DFT results

Formula  Case  Theory  Remark  Result
antipolar orthorhombic (Pbca) ZrO2 with Be on 3.12% of the cation sites and compensating vacancies on 1.56% of the O sites  clamped to the polar phase's (111) plane at 0% biaxial strain, in its own lowest orientation, one quasi-random Zr31BeO63 cell  HSE06 on r²SCAN+rVV10 geometries  not checked against measurements  calculated band gap (counting any defect levels) 5.32 eV
perovskite BaZrO3 with 1 Al for Zr and 1 Ta for Zr in 8 formula units  lowest arrangement found, stress-free, space group Pm-3m  HSE06 on r²SCAN+rVV10 geometries  not checked against measurements  calculated band gap 4.28 eV
cation-deficient rocksalt Zn0.67Mg0.33O with 8.33% La and 4.17% compensating vacancies on the cation sublattice  stress-free, one quasi-random Zn26Mg16La4O48 cell  HSE06 on r²SCAN+rVV10 geometries  this method missed its lab check  calculated band gap (counting any defect levels) 3.71 eV
wurtzite ZnO with Be on 8.33% of the cation sites  (0001) film at +3% biaxial strain, one quasi-random Zn44Be4O48 cell  HSE06 on r²SCAN+rVV10 geometries  this method missed its lab check  calculated band gap (counting any defect levels) 2.81 eV
wurtzite GaN with Sr on 25% of the cation sites and Zr on 25% of the cation sites  stress-free, one quasi-random Ga24Sr12Zr12N48 cell, uniform polarization reversal through the layered hexagonal structure  HSE06 on r²SCAN+rVV10 geometries  -  calculated band gap (at the transition state) 2.20 eV
planar-constrained hexagonal h-GaN with 8.33% of the cations replaced by Fe  stress-free, one quasi-random Ga44Fe4N48 cell  PBEsol  the same calculation in HSE06 missed its lab check  calculated band gap (counting any defect levels) 0.58 eV
AbC/AbC-stacked SnSSe over ZrS2 (Se, Sn and S planes from the bottom up)  sites lettered from the bottom, anions in capitals, strained to a common lattice  optB86b-vdW  not checked against measurements  calculated band gap 0.55 eV
Pca21 HfO2 with N replacing 3.12% of the anions and H replacing 3.12% of the anions  stress-free, Hf32O60N2H2 cell  r²SCAN+rVV10  not checked against measurements  calculated band gap (counting any defect levels) 4.47 eV
cation-deficient rocksalt ZnO with 4.17% Ga and 2.08% compensating vacancies on the cation sublattice  stress-free, one quasi-random Zn45Ga2O48 cell  HSE06 on r²SCAN+rVV10 geometries  this method missed its lab check  calculated band gap (counting any defect levels) 2.77 eV
ML ZrSe2/ML Al2Se3 vdW heterostructure (Al2Se3 in the polar α-In2Se3 phase)  1×1 on 1×1 cells, the polar layer strained to fit, the polar layer's dipole away from ZrSe2, which lies on its sixfold side  rev-vdW-DF2  not checked against measurements  calculated band gap 0.39 eV
wurtzite ZnO with Ca on 25% of the cation sites  (0001) film at +3% biaxial strain, one quasi-random Zn36Ca12O48 cell, uniform polarization reversal through the layered hexagonal structure  HSE06 on r²SCAN+rVV10 geometries  -  calculated band gap (at the transition state) 3.26 eV
ferroelectric orthorhombic (Pca2_1) ZrO2 with 3.12% uncompensated oxygen vacancies (per O site)  (111) film at +2% biaxial strain, Zr32O62 cell, uniform polarization reversal with the polar and spacer layers swapping roles  HSE06 on r²SCAN+rVV10 geometries  -  calculated band gap (at the transition state) 1.95 eV